DFT results

- InAl3As4 in P-43m, Ru on Al's site, an ordered alloy: HSE distance from the Ru atom to its nearest neighbour, As (charge +1) 2.38 Å, displacement of the Ru atom from the lattice site (charge +1) 0.01 Å, distance from the Ru atom to its nearest neighbour, As (charge 0) 2.41 Å, displacement of the Ru atom from the lattice site (charge 0) 0.04 Å, distance from the Ru atom to its nearest neighbour, As (charge -1) 2.44 Å, displacement of the Ru atom from the lattice site (charge -1) 0.00 Å